{"compound": "Sn₃Ge₁₃", "space_group": "Cm", "system": "neutral vacancy on the tin sublattice (site 1 of 3), 48-atom supercell", "method": "r²SCAN", "DOS within ~0.4 eV of EF [states/eV per atom]": 0.141}
{"compound": "Mg₂La₃Ag", "space_group": "C2/m", "system": "hafnium atom occupying a lanthanum lattice site (next to 4 Ag, 6 La and 4 Mg), 1 out of 12", "method": "rev-vdW-DF2", "DOS within ~0.4 eV of EF [states/eV per atom]": 1.047}
{"compound": "Sr2Au3Zn4Al", "space_group": "C222", "method": "LDA", "DOS within ~0.4 eV of EF [states/eV per atom]": 0.441}
{"compound": "In₂AlN₂As", "space_group": "P3m1", "system": "neutral vacancy on the nitrogen sublattice (next to 4 In), 24-atom supercell", "method": "r2SCAN+SOC", "DOS within ~0.4 eV of EF [states/eV per atom]": 0.157}
{"compound": "W₂MoVS₈", "space_group": "Imm2", "system": "neutral vacancy on the sulfur sublattice (site 2 of 4), 24-atom supercell", "method": "N12", "DOS within ~0.4 eV of EF [states/eV per atom]": 0.245}
{"compound": "Nb₂Ru₆B", "space_group": "Fm-3m", "method": "GGA-PBEsol", "DOS within ~0.4 eV of EF [states/eV per atom]": 0.712}
{"compound": "TiNb2Pt", "space_group": "P42/mmc", "method": "HSE", "DOS within ~0.4 eV of EF [states/eV per atom]": 0.553}
{"compound": "FeCoPt₃Ni₄", "space_group": "Cm", "method": "HSE12", "DOS within ~0.4 eV of EF [states/eV per atom]": 0.267, "spin polarization near EF [%]": -22.83, "largest local magnetic moment (spin contribution) [μ_B]": 3.733, "enthalpy of mixing ΔH_mix from the C2/m end members Co₂Pt₃Ni₄ and Fe₂Pt₃Ni₄ [meV atom⁻¹]": -9.579}
{"compound": "HfZrMoRh", "space_group": "P4mm", "system": "silver atom occupying a rhodium lattice site, 1 out of 8", "method": "HSE12", "DOS within ~0.4 eV of EF [states/eV per atom]": 0.540}
{"compound": "RuNi3Al4", "space_group": "Cmmm", "method": "r²SCAN", "DOS within ~0.4 eV of EF [states/eV per atom]": 0.448}
{"compound": "OsO₂Cl₂", "system": "two-dimensional (2D) nanosheet", "method": "r²SCAN", "remark": "doubtful: the cells may be in different spin or electronic states, so their differences needn't come from the stated change", "DOS within ~0.4 eV of EF [states/eV per atom]": 0.701}
{"compound": "La₂Ru₂CGe₂", "space_group": "C2/m", "system": "yttrium atom occupying a lanthanum lattice site, 1 out of 8", "method": "r²SCAN", "DOS within ~0.4 eV of EF [states/eV per atom]": 0.474}
{"compound": "TaMo₃Se₈", "space_group": "P-6m2", "system": "bromine atom occupying a selenium lattice site (site 4 of 4), 1 out of 24", "method": "GFN1-xTB (tight binding)", "DOS within ~0.4 eV of EF [states/eV per atom]": 0.388}
{"compound": "rhombohedral Ni₃C", "method": "r2SCAN+rVV10", "DOS within ~0.4 eV of EF [states/eV per atom]": 0.576}
{"compound": "LaScCu₂Ni₂", "space_group": "P-3m1", "method": "WC", "DOS within ~0.4 eV of EF [states/eV per atom]": 0.671}
{"compound": "SrLa₃Ti₄O₁₂", "space_group": "Pmm2", "system": "neutral strontium antisite on the lanthanum site (site 3 of 3), 40-atom supercell", "method": "r2SCAN+SOC", "DOS within ~0.4 eV of EF [states/eV per atom]": 0.342}